diffusion of the Ti vacancy along the Σ5 (001) twist grain boundary in rock-salt TiN by r2SCAN (remark: not checked against measurements) => activation energy for migration along [310] 1.94 eV, activation energy for migration along [-130] 1.94 eV, lowest-direction migration energy relative to bulk -1.93 eV, migration barrier in the easiest direction minus the bulk's, plus the segregation energy -2.85 eV
the reaction MoCp2* → Mo(Cp)* + (Cp)* on Mo(321) by harmonic transition-state theory on RPBE//rev-vdW-DF2 (remark: an adsorbate's ring lies on the surface, and has nearly left its metal; the barrier may be too low, as DFT didn't follow the whole path) => log10 k_fwd (s⁻¹) at 200 °C 10.2, log10 k_fwd (s⁻¹) at 300 °C 10.7, log10 k_fwd (s⁻¹) at 400 °C 11.0
gas-phase protolysis Ti(N(CH3)2)3Cp + N2H4 → Ti(N(CH3)2)3(NH2NH) + CpH by PBE0-D3(BJ)//ωB97X-D3(BJ) (remark: the same calculation in ωB97M-V missed its lab check on transition metals' reaction enthalpies) => enthalpy of reaction at 298 K 42.4 kJ/mol
orthorhombic Hf0.5Zr0.5O2 between TiN(111) electrodes with 5.6 more O per nm², Zr atom (bonded to 7 O at 2.00 to 2.53 Å and 1 N at 2.39 Å; bonded to the added N; 2.8 Å into the orthorhombic Hf0.5Zr0.5O2 from the electrode's outer plane that the polarization points away from) at interstitial N (1.4 Å outside the electrode's outer plane that the polarization points away from) in a stack by PBEsol ΔSCF on r2SCAN geometries (remark: atoms' shifts narrowly missed their lab check; one small model of the interface; the oxide has a head-to-head domain wall; includes a wider rearrangement of the stack; atoms move off their sites; a final state screened by an electron from the metal, up to 1 eV under the poorly screened one; the oxide's binding energies are probably too high) => ΔEB(Zr 3d) relative to ZrF4 vapor (solid referred to the Fermi level, vapor to the vacuum level) -9.22 eV
wurtzite Al0.67Sc0.33N with 8.33% Ca and 8.33% Ti on the cation sublattice, relaxed lattice parameters and positions (zero stress), one Al24Sc16Ti4Ca4N48 SQS, no configurational averaging by HSE06 (remark: the same calculation in r2SCAN+rVV10 missed its lab check) => high-frequency relative permittivity ε∞ perpendicular to c 5.07, ε∞,∥ 5.34
hydroxylated wurtzite ZnO(0001), with 5.6 bridging OH per nm², reacted HCOOH (split into OH (on Zn) and CHO (on O and Zn)), coverage 0.92 per nm² by r2SCAN on r2SCAN+rVV10 geometries (remark: the slab has an unscreened polarization field; other products may be lower) => adsorption-induced vacuum level shift ΔE_vac (relative to the surface without adsorbate) 0.61 eV
interstitial molecular O2 in amorphous In-Ga-Zn-O with In:Ga:Zn of 1:4:1 by HSE06 (remark: a learned potential made the glass; not checked against measurements, and a related check on crystals missed) => standard deviation σ of the (0/-2) transition energy level over sites adjoining voids 0.22 eV, standard deviation σ of the (0/-1) transition energy level over sites adjoining voids 0.35 eV, standard deviation σ of the (-1/-2) transition energy level over sites adjoining voids 0.29 eV
fluorinated anatase TiO2(101) with an F coverage of 10.3 nm⁻², reaction Ti* + 4 F* + 2 SiH4(g) → Ti vacancy + TiH2F2(g) + 2 SiH3F(g) at a top Ti atom (originally bonded to 4 O and 2 F), 1.16 nm² supercell by ωB97M-V//r2SCAN+rVV10 (remark: r2SCAN+rVV10 missed its lab check on which materials etch) => overall reaction energy per atom removed 5.23 eV
4H-SiC(0001) surface whose top silicon atoms each carry one chemisorbed OH, N atom (bonded to 2 C and Zr; accepting an H bond from O; one of 4 alike) of intact adsorbed Zr(NMe2)4, adsorbed at an areal density of 1.02/nm² by PBEsol ΔSCF on r2SCAN+rVV10 geometries (remark: not checked against measurements; an idealized termination; at best metastable, as a reacted form is lower) => nitrogen 1s binding energy minus that of nitrogen bonded to 2 carbon atoms and one zirconium atom in gaseous Zr(NMe2)4 -0.21 eV
silicon adatom on iridium (110) by transition-state theory on r2SCAN+rVV10 with PBEsol's prefactor (remark: this method missed its lab check on barriers; the program warned about an electronic state; the slab's magnetism may be an artefact; the prefactor is assumed, and may be tenfold off) => site-exchange rate per path with a top-layer atom, 25 °C 2.3e-06 s⁻¹, site-exchange rate per path with a top-layer atom, 100 °C 0.0097 s⁻¹, site-exchange rate per path with a top-layer atom, 250 °C 130 s⁻¹, site-exchange rate per path with a top-layer atom, 400 °C 26000 s⁻¹
amorphous In-Ga oxide (In:Ga = 2:1), O atom (neighbours In at 2.16 Å (which has 5 O), In at 2.18 Å (5 O), In at 2.24 Å (5 O), In at 2.44 Å (6 O); 2.33 Å from the defect) at an O vacancy holding one H (charge +1; as H on metal; the missing O was bonded to 2 In and 1 Ga; nearest metals Ga at 1.9 Å, In at 2.3 Å, In at 2.6 Å, In at 3.2 Å and In at 3.4 Å) by r2SCAN ΔSCF (remark: not checked against measurements; a learned potential made the glass; without the cell's charged background, about 0.2 eV higher per unit of positive charge) => O 1s XPS binding energy shift vs. the mean over O atoms in the defect-free film 0.39 eV
pristine copper (100) substrate, Cl atom (bonded to 4 Cu of the surface) of reacted Si2Cl6 (split into Cl5Si2 (on Cu) and Cl (on Cu)), adsorbed at an areal density of 0.99/nm² by r2SCAN ΔSCF on r2SCAN+rVV10 geometries (remark: its lab check passed, but had no case like this; other products may be lower) => Cl 2p3/2 core-level binding energy relative to EF (calibrated against one experimental peak) 198.68 eV